Relaxed structures from a DFT study of Pt on In's site in InP (F-43m)

They can include metastable forms and reference structures, such as a clean host or a free molecule. Learned potentials proposed many of the starting structures, and made any amorphous part.

A periodic cell (In127P128Pt, charge -1), relaxed in r2SCAN:
256
Lattice="-11.8135 11.8135 11.8135 11.8135 -11.8135 11.8135 11.8135 11.8135 -11.8135" pbc="T T T"
In 11.824 8.875 -8.844
In 8.875 11.824 -8.844
P 13.297 7.403 -7.358
P 10.348 10.348 -7.359
P 7.403 13.297 -7.357
In 8.857 8.857 -5.908
In 5.904 11.814 -5.906
In 5.905 17.717 -5.907
P 10.33 7.373 -4.434
P 16.242 7.373 -4.424
P 7.374 10.33 -4.433
P 7.373 16.242 -4.424
In 8.837 5.892 -2.975
In 5.893 8.837 -2.975
In 11.804 8.848 -2.951
In 14.766 5.897 -2.947
In 8.849 11.804 -2.95
In 5.897 14.766 -2.947
P 13.277 1.483 -1.478
P 4.42 4.42 -1.492
P 10.314 4.423 -1.485
P 16.255 4.422 -1.477
P 7.355 7.355 -1.487
P 13.281 7.366 -1.475
P 4.423 10.315 -1.485
P 10.287 10.287 -1.485
P 1.483 13.277 -1.477
P 7.367 13.282 -1.475
P 4.423 16.255 -1.477
In 0.018 0.019 0.001
In 5.887 0.018 -0.001
In 11.796 0.01 0.003
In 17.736 0.01 -0.004
In 2.953 2.953 0
In 8.838 2.953 0
In 14.766 2.953 0
In 0.018 5.888 -0.001
In 5.887 5.887 0.002
In 11.796 5.896 -0.003
In 2.953 8.838 0.001
In 8.825 8.825 0.002
In 14.766 8.844 0
In 0.009 11.797 0.004
In 5.896 11.796 -0.003
In 11.759 11.758 -0.013
In 2.953 14.766 0
In 8.845 14.766 -0.001
In 0.009 17.737 -0.004
P 1.485 -1.459 1.49
P 7.356 -1.45 1.487
P 13.282 -1.461 1.475
P 19.215 -1.457 1.482
P -1.459 1.485 1.49
P 4.42 1.485 1.492
P 10.315 1.482 1.486
P 16.255 1.484 1.477
P 1.485 4.421 1.493
P 7.364 4.421 1.491
P 13.277 4.422 1.478
P -1.451 7.356 1.488
P 4.421 7.364 1.491
P 10.316 7.363 1.482
P 16.25 7.366 1.475
P 1.482 10.315 1.486
P 7.364 10.316 1.482
P 13.268 10.306 1.461
P -1.462 13.282 1.475
P 4.422 13.277 1.477
P 10.307 13.269 1.461
P 1.483 16.255 1.477
P 7.367 16.25 1.474
P -1.458 19.216 1.481
In 17.724 -2.937 2.948
In 14.766 0.009 2.947
In 14.766 5.897 2.947
In 11.808 8.843 2.948
In 8.844 11.808 2.947
In 0.008 14.766 2.946
In 5.897 14.767 2.946
In -2.939 17.724 2.948
In 5.894 -2.932 2.975
In 11.805 -2.943 2.951
In 2.952 0.014 2.986
In 8.837 0.013 2.976
In 0.014 2.952 2.986
In 5.892 2.954 2.986
In 11.794 2.955 2.965
In 17.738 2.95 2.964
In -2.933 5.893 2.976
In 2.954 5.892 2.986
In 8.843 5.895 2.971
In 0.012 8.838 2.975
In 5.895 8.844 2.971
In -2.945 11.806 2.951
In 2.955 11.794 2.965
In 2.951 17.738 2.964
P 7.374 -4.425 4.433
P 10.33 -1.468 4.434
P 16.242 -1.467 4.424
P 13.287 1.481 4.428
P 16.245 4.425 4.428
P -4.425 7.375 4.434
P 13.29 7.373 4.424
P -1.469 10.331 4.433
P 10.331 10.331 4.415
P 1.481 13.288 4.428
P 7.373 13.29 4.423
P -1.468 16.242 4.424
P 4.425 16.245 4.427
P 4.427 -1.456 4.472
P 1.485 1.485 4.478
P 7.361 1.478 4.472
P -1.456 4.427 4.472
P 4.421 4.421 4.478
P 10.315 4.422 4.457
P 1.478 7.362 4.472
P 7.37 7.37 4.455
P 4.422 10.316 4.457
In 8.856 -2.951 5.908
In 14.759 -2.982 5.859
In 11.813 0.002 5.906
In 14.766 2.953 5.907
In 11.815 5.905 5.909
In -2.951 8.857 5.908
In 8.862 8.862 5.905
In 0.001 11.814 5.906
In 5.905 11.815 5.908
In -2.984 14.76 5.858
In 2.953 14.766 5.906
In 0.001 17.718 5.907
In 5.904 17.719 5.906
In 2.946 -2.924 5.954
In 0.006 0.005 5.956
In 5.879 0.026 5.982
In -2.924 2.946 5.955
In 2.953 2.953 5.99
In 8.829 2.959 5.956
In 0.026 5.879 5.982
In 5.9 5.9 5.957
In 2.959 8.829 5.955
P 16.24 -4.451 7.342
P -4.452 16.24 7.341
P 10.348 -4.442 7.359
P 7.387 -1.482 7.399
P 13.296 -1.497 7.358
P 10.345 1.477 7.39
P 16.238 1.474 7.386
P 13.294 4.431 7.386
P -1.482 7.387 7.398
P 10.345 7.389 7.38
P -4.443 10.349 7.358
P 1.477 10.346 7.389
P 7.389 10.345 7.38
P -1.498 13.297 7.357
P 4.432 13.295 7.385
P 1.474 16.238 7.385
P 1.487 -1.442 7.456
P -1.441 1.487 7.457
P 4.414 1.491 7.495
P 1.491 4.414 7.495
P 7.346 4.418 7.458
P 4.417 7.346 7.458
In 8.875 -5.917 8.844
In 14.765 -5.921 8.828
In 11.823 -2.969 8.845
In 14.764 -0.019 8.85
In 14.769 5.925 8.849
In -5.918 8.876 8.843
In 11.826 8.882 8.838
In -2.97 11.824 8.843
In 8.882 11.827 8.838
In -5.922 14.765 8.828
In -0.02 14.764 8.848
In 5.925 14.769 8.849
In 5.91 -2.97 8.866
In 8.874 -0.005 8.866
In 11.821 2.953 8.867
In -2.969 5.91 8.866
In 8.87 5.915 8.863
In -0.005 8.875 8.865
In 5.914 8.87 8.862
In 2.953 11.822 8.867
In 2.917 0.054 9.023
In 0.055 2.917 9.023
In 5.848 2.988 9.025
In 2.988 5.849 9.025
P 10.354 -7.392 10.323
P 7.401 -4.449 10.332
P 13.298 -4.449 10.324
P 10.354 -1.496 10.332
P 10.352 4.437 10.339
P -4.449 7.402 10.331
P 7.431 7.432 10.328
P 13.296 7.405 10.328
P -7.392 10.355 10.323
P -1.496 10.355 10.331
P 4.437 10.353 10.338
P 10.363 10.364 10.326
P -4.449 13.298 10.323
P 7.404 13.296 10.328
P 4.45 -1.508 10.352
P 7.412 1.456 10.353
P -1.506 4.45 10.353
P 1.455 7.413 10.352
P 1.522 1.52 10.618
P 4.382 4.381 10.622
In 8.881 -8.86 11.814
In 5.922 -5.917 11.817
In 8.892 -2.987 11.812
In 5.957 -0.052 11.826
Pt 2.951 2.952 11.813
In 8.874 2.953 11.814
In -5.917 5.923 11.817
In -0.052 5.959 11.827
In 5.959 5.96 11.799
In -8.86 8.881 11.813
In -2.987 8.893 11.811
In 2.953 8.876 11.813
In 8.893 8.894 11.816
P 4.38 1.525 13.007
P 1.525 4.383 13.009
P 7.404 -7.39 13.299
P 7.429 -1.524 13.299
P 7.412 4.452 13.274
P -7.389 7.405 13.299
P -1.525 7.431 13.298
P 4.451 7.414 13.275
In 2.986 0.057 14.603
In 5.848 2.919 14.602
In 0.056 2.989 14.603
In 2.918 5.852 14.604
In 5.913 -2.964 14.764
In -2.964 5.914 14.763
P 1.49 1.492 16.133
P 4.414 4.415 16.133
P 4.417 -1.44 16.169
P 7.345 1.489 16.169
P -1.441 4.418 16.17
P 1.488 7.348 16.171
P 7.387 7.388 16.229
In 0.025 0.026 17.645
In 2.953 2.954 17.637
In 5.879 5.88 17.645
In 2.959 -2.924 17.671
In 5.9 0.006 17.67
In -2.925 2.96 17.671
In 0.005 5.902 17.671
P 4.421 1.485 19.149
P 1.484 4.422 19.149
P 4.422 -4.41 19.171
P 1.479 -1.456 19.155
P -1.456 1.48 19.155
P -4.41 4.423 19.171
In 2.954 0.014 20.641
In 0.014 2.955 20.641
P 1.485 1.486 22.134

A periodic cell (In127P128Pt, charge -1), relaxed in HSE06:
256
Lattice="-11.8044 11.8044 11.8044 11.8044 -11.8044 11.8044 11.8044 11.8044 -11.8044" pbc="T T T"
In 11.814 8.869 -8.838
In 8.868 11.814 -8.838
P 13.286 7.398 -7.353
P 10.34 10.341 -7.354
P 7.398 13.287 -7.353
In 11.805 5.901 -5.901
In 8.85 8.851 -5.904
In 5.9 11.806 -5.901
P 10.323 7.37 -4.43
P 16.229 7.367 -4.423
P 7.369 10.324 -4.43
P 7.367 16.23 -4.423
In 8.831 5.889 -2.974
In 5.889 8.832 -2.974
In 14.755 5.893 -2.946
In 11.797 8.844 -2.948
In 8.844 11.797 -2.948
In 5.893 14.756 -2.946
P 13.267 1.483 -1.477
P 4.417 4.418 -1.492
P 10.307 4.421 -1.485
P 16.242 4.42 -1.477
P 7.351 7.352 -1.487
P 13.272 7.361 -1.475
P 4.42 10.308 -1.485
P 10.281 10.282 -1.483
P 1.482 13.268 -1.477
P 7.361 13.272 -1.475
P 4.419 16.243 -1.477
In 0.017 0.018 0
In 5.883 0.018 -0.002
In 11.787 0.01 0.002
In 17.722 0.01 -0.004
In 2.95 2.951 -0.001
In 8.832 2.951 -0.001
In 14.755 2.951 -0.001
In 0.017 5.884 -0.002
In 5.883 5.884 0
In 11.787 5.892 -0.004
In 2.95 8.833 -0.001
In 8.82 8.82 0.002
In 14.755 8.837 -0.001
In 11.746 11.747 -0.003
In 0.009 11.788 0.002
In 5.892 11.788 -0.004
In 2.95 14.755 -0.001
In 8.836 14.755 -0.001
In 0.009 17.723 -0.004
P 1.483 -1.458 1.488
P 13.272 -1.459 1.473
P 19.2 -1.457 1.48
P 7.351 -1.45 1.485
P -1.459 1.483 1.488
P 4.417 1.484 1.49
P 10.307 1.481 1.483
P 16.242 1.483 1.475
P 1.483 4.418 1.49
P 7.359 4.419 1.488
P 13.267 4.419 1.475
P -1.451 7.352 1.485
P 4.418 7.36 1.488
P 10.31 7.359 1.48
P 16.237 7.361 1.473
P 1.48 10.308 1.483
P 7.358 10.31 1.48
P 13.26 10.296 1.462
P -1.46 13.272 1.473
P 4.419 13.268 1.475
P 10.295 13.26 1.462
P 1.482 16.243 1.475
P 7.361 16.238 1.473
P -1.458 19.2 1.48
In 11.797 -2.942 2.947
In 17.71 -2.935 2.947
In 14.755 0.009 2.944
In 14.754 5.893 2.944
In 11.799 8.837 2.947
In -2.943 11.797 2.947
In 8.836 11.8 2.947
In 0.008 14.756 2.944
In 5.893 14.755 2.944
In -2.935 17.711 2.947
In 5.889 -2.93 2.972
In 2.949 0.014 2.982
In 8.831 0.013 2.972
In 0.013 2.949 2.982
In 17.724 2.949 2.961
In 5.887 2.952 2.982
In 11.785 2.953 2.961
In -2.931 5.889 2.972
In 2.952 5.888 2.982
In 8.837 5.892 2.966
In 0.012 8.832 2.972
In 5.891 8.838 2.966
In 2.953 11.786 2.961
In 2.948 17.725 2.961
P 7.369 -4.421 4.428
P 10.323 -1.468 4.428
P 16.229 -1.465 4.422
P 13.277 1.48 4.424
P 16.232 4.422 4.424
P -4.422 7.37 4.428
P 13.28 7.367 4.422
P -1.469 10.324 4.428
P 10.323 10.324 4.412
P 1.479 13.278 4.424
P 7.366 13.28 4.422
P -1.466 16.23 4.422
P 4.421 16.233 4.423
P 4.423 -1.454 4.466
P 1.483 1.484 4.473
P 7.355 1.478 4.466
P -1.455 4.424 4.466
P 4.417 4.418 4.473
P 10.307 4.419 4.451
P 1.477 7.356 4.466
P 7.364 7.365 4.451
P 4.419 10.308 4.451
In 14.748 -2.982 5.854
In 2.943 -2.921 5.949
In 8.85 -2.949 5.902
In 11.805 0.001 5.9
In -2.921 2.944 5.949
In 8.822 2.958 5.949
In 14.755 2.951 5.901
In 11.805 5.9 5.903
In 17.704 5.901 5.9
In 2.957 8.823 5.949
In -2.95 8.851 5.902
In 8.855 8.855 5.9
In 0 11.806 5.9
In 5.899 11.805 5.903
In -2.982 14.748 5.853
In 2.95 14.755 5.901
In 5.9 17.705 5.9
In 0.005 0.006 5.951
In 5.874 0.027 5.976
In 2.95 2.951 5.984
In 0.026 5.875 5.976
In 5.895 5.896 5.951
P 16.228 -4.448 7.336
P -4.449 16.228 7.336
P 10.34 -4.439 7.352
P 7.382 -1.48 7.39
P 13.286 -1.496 7.351
P 10.338 1.476 7.381
P 16.225 1.474 7.379
P 13.284 4.428 7.379
P -1.481 7.382 7.39
P 10.335 7.383 7.374
P -4.44 10.341 7.352
P 1.475 10.339 7.381
P 7.382 10.336 7.374
P -1.497 13.287 7.351
P 4.427 13.285 7.379
P 1.473 16.226 7.379
P 1.487 -1.438 7.451
P -1.439 1.488 7.451
P 4.41 1.491 7.488
P 1.49 4.411 7.488
P 7.34 4.414 7.451
P 4.413 7.34 7.451
In 8.868 -5.912 8.836
In 14.753 -5.916 8.821
In 11.814 -2.966 8.836
In 14.752 -0.018 8.841
In 14.757 5.92 8.841
In -5.913 8.869 8.836
In 11.816 8.874 8.83
In -2.967 11.814 8.836
In 8.874 11.817 8.83
In -5.917 14.754 8.821
In -0.019 14.753 8.841
In 5.92 14.758 8.841
In 5.906 -2.968 8.855
In 8.869 -0.004 8.855
In 11.812 2.951 8.859
In -2.968 5.906 8.855
In 8.861 5.909 8.856
In -0.005 8.87 8.855
In 5.908 8.862 8.856
In 2.95 11.813 8.858
In 2.914 0.058 9.018
In 0.058 2.915 9.019
In 5.843 2.987 9.018
In 2.986 5.844 9.019
P 10.346 -7.386 10.315
P 7.395 -4.445 10.322
P 13.287 -4.444 10.315
P 4.445 -1.509 10.34
P 10.346 -1.494 10.322
P 7.41 1.456 10.34
P -1.509 4.446 10.34
P 10.344 4.434 10.329
P -4.446 7.396 10.322
P 1.455 7.411 10.34
P 7.423 7.424 10.321
P 13.285 7.399 10.319
P -7.387 10.346 10.315
P -1.495 10.347 10.322
P 4.433 10.345 10.329
P 10.354 10.355 10.317
P -4.445 13.288 10.315
P 7.398 13.285 10.319
P 1.512 1.513 10.617
P 4.388 4.389 10.617
In 8.873 -8.853 11.803
In 5.918 -5.912 11.807
In 8.885 -2.984 11.801
In 5.959 -0.058 11.805
Pt 2.951 2.951 11.803
In 8.869 2.951 11.803
In -5.913 5.918 11.807
In -0.058 5.959 11.805
In 5.959 5.96 11.802
In -8.854 8.874 11.803
In -2.985 8.886 11.801
In 2.95 8.87 11.803
In 8.885 8.886 11.806
P 4.388 1.513 12.989
P 1.513 4.389 12.99
P 7.398 -7.383 13.288
P 7.423 -1.522 13.286
P 7.41 4.446 13.267
P -7.384 7.399 13.287
P -1.523 7.424 13.286
P 4.445 7.411 13.267
In 2.986 0.058 14.588
In 5.843 2.915 14.588
In 0.058 2.987 14.588
In 2.914 5.844 14.589
In 5.908 -2.96 14.751
In -2.961 5.909 14.751
P 1.49 1.491 16.119
P 4.41 4.411 16.119
P 4.413 -1.438 16.156
P 7.34 1.488 16.156
P -1.439 4.414 16.156
P 1.487 7.341 16.156
P 7.382 7.382 16.217
In 0.026 0.027 17.631
In 2.95 2.951 17.623
In 5.874 5.875 17.631
In 2.957 -2.921 17.658
In 5.895 0.006 17.656
In -2.921 2.958 17.658
In 0.005 5.896 17.656
P 1.477 -1.454 19.14
P -1.455 1.478 19.14
P 4.417 1.484 19.134
P 1.483 4.418 19.134
P 4.419 -4.406 19.156
P -4.407 4.419 19.156
In 2.952 0.014 20.625
In 0.013 2.953 20.625
P 1.483 1.484 22.117

A periodic cell (In127P128Pt, charge -1, net moment 2 μB), relaxed in HSE06:
256
Lattice="-11.8044 11.8044 11.8044 11.8044 -11.8044 11.8044 11.8044 11.8044 -11.8044" pbc="T T T"
P 13.277 10.329 -10.33
In 11.801 8.853 -8.852
In 8.854 11.808 -8.854
P 7.379 7.377 -7.377
P 13.275 7.375 -7.376
P 10.328 10.331 -7.38
In 5.907 5.906 -5.889
In 11.793 5.91 -5.891
In 17.696 5.901 -5.896
In 8.851 8.859 -5.895
In 14.736 8.857 -5.889
In 5.904 11.802 -5.903
P 13.273 4.427 -4.426
P 7.39 4.457 -4.396
P 4.468 7.393 -4.393
P 10.322 7.385 -4.42
P 16.214 7.374 -4.419
P 7.38 10.341 -4.431
P 13.256 10.327 -4.414
P 4.429 13.281 -4.428
In 17.696 2.957 -2.952
In 8.87 11.833 -2.98
In 5.907 2.965 -2.948
In 11.793 2.962 -2.943
In 2.976 5.907 -2.946
In 14.716 5.92 -2.933
In 8.839 5.967 -2.886
In 5.99 8.841 -2.886
In 11.729 8.899 -2.908
In 2.972 11.795 -2.941
In 5.904 14.757 -2.949
In 2.951 17.706 -2.948
P 1.487 1.489 -1.473
P 7.379 1.476 -1.476
P 13.276 1.477 -1.478
P 19.177 1.482 -1.477
P 10.322 4.434 -1.468
P 16.214 4.435 -1.479
P 4.468 4.46 -1.46
P 1.489 7.38 -1.473
P 13.226 7.389 -1.464
P 4.453 10.327 -1.473
P 10.17 10.308 -1.454
P 1.486 13.273 -1.472
P 7.38 13.285 -1.488
P 4.427 16.233 -1.473
P 1.473 19.182 -1.474
P 7.539 7.53 -1.322
In 0.006 0.009 -0.002
In 5.904 0.001 -0.002
In 11.801 0.001 -0.001
In 17.702 0.005 0.001
In 2.976 2.974 -0.005
In 8.851 2.958 0.006
In 14.736 2.964 0.003
In 0.008 5.907 -0.004
In 11.729 5.946 0.045
In 17.692 5.907 -0.001
In 5.99 5.967 -0.012
In 2.98 8.853 0
Pt 9.016 8.854 0
In 14.718 8.853 0
In 5.99 11.74 0.013
In 0.008 11.8 0.004
In 11.729 11.761 -0.045
In 2.977 14.733 0.006
In 8.851 14.748 -0.005
In 0.006 17.697 0.003
P 7.539 10.176 1.324
P 7.377 -1.477 1.478
P 13.278 -1.477 1.476
P 19.181 -1.473 1.474
P 4.427 1.473 1.474
P 10.328 1.473 1.478
P 16.221 1.482 1.472
P 1.486 4.434 1.472
P 7.379 4.421 1.488
P 13.255 4.44 1.474
P -1.472 7.383 1.471
P 4.453 7.38 1.474
P 10.169 7.399 1.454
P 16.213 7.381 1.472
P 1.489 10.327 1.474
P 13.226 10.318 1.464
P 4.468 13.247 1.461
P -1.474 13.277 1.477
P 10.322 13.273 1.469
P 1.487 16.218 1.474
P -1.475 19.176 1.474
In 2.951 0.001 2.948
In 5.903 2.95 2.949
In 0.006 2.959 2.944
In 17.7 2.954 2.948
In 2.972 5.912 2.942
In 11.728 8.808 2.907
In 0.008 8.857 2.947
In 5.99 8.866 2.887
In 8.839 11.74 2.887
In 2.976 11.8 2.947
In 5.907 14.742 2.948
In 5.898 -2.951 2.956
In 11.81 -2.953 2.96
In 17.709 -2.954 2.952
In 8.854 -0.001 2.955
In 14.755 -0.003 2.952
In 11.806 2.948 2.957
In 8.87 5.874 2.98
In 14.738 5.902 2.952
In -2.955 11.808 2.955
In 0.004 14.752 2.954
In -2.954 17.703 2.953
In 2.95 17.703 2.954
P 7.373 -4.428 4.433
P 13.292 -4.424 4.44
P 4.417 -1.479 4.433
P 10.329 -1.478 4.433
P 16.232 -1.478 4.425
P 1.478 1.479 4.42
P 7.374 1.469 4.433
P 13.282 1.469 4.43
P 19.179 1.481 4.421
P -1.472 4.442 4.411
P 4.429 4.426 4.428
P 16.225 4.429 4.424
P 1.486 7.381 4.42
P 7.379 7.365 4.432
P 13.255 7.379 4.413
P -1.474 10.33 4.424
P 4.468 10.314 4.394
P 10.322 10.322 4.42
P 7.39 13.25 4.397
P -4.428 13.289 4.435
P 1.486 13.274 4.421
P -1.475 16.23 4.428
P 4.429 16.225 4.424
P 10.335 4.395 4.459
In 11.808 -5.905 5.905
In 8.851 -2.953 5.908
In 14.781 -2.957 5.925
In 0.001 0.006 5.899
In 5.896 -0.003 5.906
In 11.81 -0.007 5.91
In 8.852 2.932 5.921
In 14.756 2.949 5.905
In -2.952 2.97 5.883
In 2.952 2.953 5.9
In 0.006 5.909 5.895
In 5.903 5.904 5.904
In 11.806 5.896 5.906
In 17.7 5.906 5.899
In 8.851 8.848 5.895
In -2.954 8.855 5.897
In 2.976 8.859 5.88
In 14.736 8.85 5.889
In 0.004 11.807 5.899
In 5.907 11.801 5.889
In 11.793 11.797 5.892
In 8.849 14.738 5.884
In -2.955 14.773 5.92
In 2.948 14.757 5.904
P -1.469 1.508 7.346
P 13.291 -7.372 7.384
P 10.33 -4.428 7.381
P 7.371 -1.48 7.384
P 13.29 -1.479 7.385
P 4.42 1.473 7.381
P 10.332 1.46 7.394
P -4.43 4.433 7.372
P 1.478 4.433 7.374
P 7.374 4.421 7.384
P 13.282 4.423 7.384
P -1.475 7.381 7.372
P 4.427 7.38 7.38
P 10.328 7.376 7.38
P 16.221 7.381 7.372
P -4.432 10.33 7.372
P 1.487 10.327 7.365
P 7.379 10.329 7.377
P -7.375 13.286 7.381
P -1.475 13.281 7.377
P 4.429 13.277 7.371
P 7.377 16.222 7.369
In 8.849 -5.906 8.849
In 0.001 2.955 8.848
In -2.95 5.903 8.85
In -5.907 8.853 8.848
In 0.006 8.856 8.844
In -2.954 11.806 8.85
In 11.808 -8.85 8.851
In 5.887 -2.952 8.858
In 11.813 -2.955 8.858
In 2.934 0.001 8.853
In 8.85 -0.01 8.863
In 5.896 2.948 8.857
In 11.81 2.944 8.86
In 2.951 5.905 8.853
In 8.854 5.899 8.854
In 5.904 8.856 8.853
In 11.801 8.854 8.853
In 2.95 11.807 8.85
In 8.85 11.808 8.852
P 10.33 -7.375 10.328
P 7.372 -4.428 10.327
P 4.409 -1.479 10.333
P 10.332 -1.481 10.334
P 1.451 1.463 10.331
P 7.371 1.47 10.334
P -1.476 4.429 10.327
P 4.417 4.421 10.333
P 10.329 4.421 10.332
P -4.428 7.38 10.327
P 1.473 7.379 10.329
P 7.377 7.375 10.331
P -7.379 10.329 10.327
P -1.475 10.328 10.323
P 4.425 10.331 10.329
P 10.33 10.335 10.33
In 8.851 -8.848 11.803
In 8.849 -2.951 11.804
In 5.887 -0.005 11.806
In 2.932 2.938 11.801
In 8.851 2.946 11.806
In -5.9 5.902 11.807
In -0.003 5.902 11.805
In 5.898 5.897 11.804
In -8.854 8.853 11.805
In -2.949 8.853 11.805
In 2.95 8.853 11.804
In 8.855 8.853 11.804
P 10.329 -10.323 13.277
P 7.371 -7.372 13.275
P 7.372 -1.474 13.282
P 4.409 1.468 13.283
P -4.425 4.426 13.281
P 1.471 4.426 13.283
P 7.373 4.421 13.281
P -7.379 7.378 13.282
P -1.475 7.379 13.286
P 4.425 7.376 13.28
In 8.85 -5.892 14.746
In 2.912 -0.018 14.738
In -0.012 2.94 14.748
In 5.887 -2.95 14.751
In 5.891 2.945 14.757
In -2.954 5.901 14.759
In 2.95 5.9 14.759
P 7.371 -4.422 16.225
P 4.409 -1.472 16.223
P 1.468 1.475 16.23
P -1.475 4.426 16.232
P 4.429 4.429 16.238
In 5.891 0.001 17.701
In 2.948 2.949 17.705
P 1.471 -1.472 19.181
P -1.475 1.477 19.181
In 2.95 0.003 20.655
